{"formula": "L10 GaMn", "sg": "No. 123", "case": "substitutional Mo impurity at the Mn site, 25% Mo doping, +1.5% biaxial strain in the (001) plane", "xc": "AM05", "DOS near E_F (about ±0.4 eV) [states/eV per atom]": 0.584, "spin polarisation near the Fermi level [%]": -13.60, "total spin magnetic moment of the cell [μ_B]": 8.737, "maximum site-projected spin moment [μ_B]": 2.769}
{"formula": "ordered Hf0.75Zr0.25Mn2", "sg": "No. 156", "xc": "PBE", "DOS near E_F (about ±0.4 eV) [states/eV per atom]": 1.219, "spin polarisation near the Fermi level [%]": 15.53, "maximum site-projected spin moment [μ_B]": 0.963}
{"formula": "NbS2", "sg": "P63/mmc", "xc": "optB88-vdW", "remark": "doubtful", "DOS near E_F (about ±0.4 eV) [states/eV per atom]": 0.686}
{"formula": "cubic Laves phase Ni2Sc", "case": "substitutional Ta impurity at the Sc site, 1 in every 8 substituted", "xc": "PBEsol", "DOS near E_F (about ±0.4 eV) [states/eV per atom]": 0.823}
{"formula": "LaLu3Te12", "case": "sheet", "xc": "PBE", "remark": "doubtful", "DOS near E_F (about ±0.4 eV) [states/eV per atom]": 0.269}
{"formula": "LaPt2Si2", "sg": "No. 139", "case": "neutral C interstitial, 25-atom host supercell", "xc": "r2SCAN", "DOS near E_F (about ±0.4 eV) [states/eV per atom]": 0.381}
{"formula": "Ti2NbCN2", "sg": "Imm2", "case": "P substituting for N (site 2 of 2), 10% P", "xc": "r2SCAN", "DOS near E_F (about ±0.4 eV) [states/eV per atom]": 0.382}
{"formula": "C2N2Nb3Ti", "sg": "No. 156", "case": "substitutional Hf impurity at the Nb site (site 5 of 6), 5.56% Hf-doped", "xc": "PBE", "DOS near E_F (about ±0.4 eV) [states/eV per atom]": 0.543}
{"formula": "Mo5Ta", "sg": "No. 65", "xc": "r2SCAN", "DOS near E_F (about ±0.4 eV) [states/eV per atom]": 0.501}
{"formula": "Mo2ReS8W", "sg": "No. 25", "case": "neutral Re antisite on the Mo site (site 1 of 2), 24-atom host supercell", "xc": "PBE+D3(BJ)", "DOS near E_F (about ±0.4 eV) [states/eV per atom]": 0.225}
{"formula": "H2HfTe", "sg": "No. 123", "xc": "PBE", "DOS near E_F (about ±0.4 eV) [states/eV per atom]": 0.378}
{"formula": "MoSe4Ta", "sg": "No. 187", "case": "substitutional Sb impurity at the Ta site, 1 in every 4 substituted", "xc": "LDA", "DOS near E_F (about ±0.4 eV) [states/eV per atom]": 0.261}
{"formula": "rock-salt NZr", "sg": "No. 225", "case": "substitutional C impurity at the N site, 1 in every 16 substituted", "xc": "r2SCAN", "DOS near E_F (about ±0.4 eV) [states/eV per atom]": 0.310}
{"formula": "ThSbTe", "sg": "P4/nmm", "xc": "r²SCAN+D3(BJ)-ATM", "DOS near E_F (about ±0.4 eV) [states/eV per atom]": 0.427}
{"formula": "CrMo3N4", "sg": "No. 164", "case": "neutral O interstitial, 32-atom host supercell", "xc": "PBEsol", "DOS near E_F (about ±0.4 eV) [states/eV per atom]": 0.448, "spin polarisation near the Fermi level [%]": 2.49, "total spin magnetic moment of the cell [μ_B]": 0.274, "maximum site-projected spin moment [μ_B]": 1.020}
{"formula": "alpha-AlC2Ti3", "xc": "PBEsol", "DOS near E_F (about ±0.4 eV) [states/eV per atom]": 0.329}